First-principles data

Sr3GeP4 (space group Pnma, orthorhombic) was studied in r2SCAN+rVV10, where its energy above the convex hull equals 75 meV per atom, its cohesive energy (E_coh) equals 3.98 eV/atom and its density equals 3.83 g/cm^3. Within DFT (r2SCAN), Zn6PtPd3 (space group P21/m, monoclinic) is found to have an intraband plasma frequency of 5.83 eV, a vF,rms of 8.09 ×10⁵ m/s, a λ × ρ0 of 12.5 ×10⁻¹⁶ Ω m², a plasma frequency along the direction where it is lowest of 4.05 eV, an ωp,max of 7.37 eV and a resistivity–mean free path product along the best axis of 8.10 ×10⁻¹⁶ Ω m². Al3MoV12 (space group Pmmm, orthorhombic) was studied in DFT (r2SCAN), where its number of 3d electrons per vanadium atom in filled states equals 4.0, its normalized first moment of the occupied V 3d projected density of states about EF equals -1.44 eV, its number of 4d electrons per molybdenum atom in filled states equals 5.5, its normalized first moment of the occupied Mo 4d projected density of states about EF equals -2.28 eV, its number of 3p electrons per aluminum atom in filled states equals 2.6 and its normalized first moment of the occupied Al 3p projected density of states about EF equals -2.63 eV. Within DFT (r2SCAN), Y2Ru3Ga (space group R-3m) is found to have a CIELAB lightness of 81, an a* of 0.00, a CIELAB b* of 4 and a colour coordinate C* (CIELAB) of 4. Al3Ni5Ge2 (space group Cmcm, orthorhombic) was studied in DFT (r2SCAN), where its avg. Bader vol. (Ni) equals 15.4 Å3, its avg. Bader vol. (Al) equals 6.6 Å3 and its avg. Bader vol. (Ge) equals 14.9 Å3. Within DFT (r2SCAN), K2WO8 (space group R-3c, rhombohedral) is found to have an energy above the convex hull of 280 meV per atom, a cohesive energy (E_coh) of 4.18 eV/atom, a density of 3.95 g/cm^3 and a formation energy per atom including spin-orbit coupling of -1.234 eV/atom. Within r2SCAN+U, Cr2MnTeO8 (space group Cmmm, orthorhombic) is found to have a slope of Eg versus pressure of 8.5 meV/GPa, a calculated band gap volume deformation potential of -1.87 eV, a calculated volume deformation potential of the minimum direct band gap of -1.95 eV, a volume scaling exponent of the magnetic moment of 0.36 and a bulk modulus −V(∂P/∂V) of 219 GPa. Within DFT (r2SCAN), RhSrGeSi2 (space group I4mm, tetragonal) is found to have a ΔEf of -0.62 eV/atom. Within DFT (r2SCAN), GaTi2C MAX phase (space group P63/mmc, hexagonal) is found to have an ε2^inter(3 eV) of 14 and an ε2^inter(5 eV) of 11. AuTeSe (space group P2/c, monoclinic) was studied in r2SCAN+rVV10, where its ε2^inter(0.5 eV) equals 44, its ε2^inter(0.75 eV) equals 36, its ε2^inter(1 eV) equals 38, its ε2^inter(1.25 eV) equals 49, its ε2^inter(1.5 eV) equals 42 and its ε2^inter(2 eV) equals 28. Within DFT (r2SCAN), Al4Ru5Fe (space group P4/mmm, tetragonal) is found to have a G of 120 GPa, a modulus of elasticity of 305 GPa, a Poisson ratio (ν) of 0.27, a density of 8.42 g/cm^3, a bulk modulus −V(∂P/∂V) of 224 GPa and an elastic anisotropy (universal index) of 0.25. Ru2Ac3LiO9 (space group P-3m1, trigonal) was studied in DFT (r2SCAN), where its magnetic moment at the Ru site equals 1.10 Bohr magnetons. Within DFT (r2SCAN), RhTb2Si3 (space group P63/mmc, hexagonal) is found to have a compression modulus of 113 GPa. Within r2SCAN+rVV10, Np2PaTl2Se6 (space group C2/m, monoclinic) is found to have a shortest Pa–Se distance of 2.87 Å, a shortest Np–Se distance of 2.93 Å and a shortest Tl–Se distance of 3.29 Å. MgBaB2O5 (space group C2, monoclinic) was studied in hybrid DFT (HSE06), where its calculated energy gap equals 6.17 eV. ZrInF5 (space group C2/c, monoclinic) was studied in r2SCAN with spin–orbit coupling, where its SOC-corrected r2SCAN band gap equals 3.54 eV.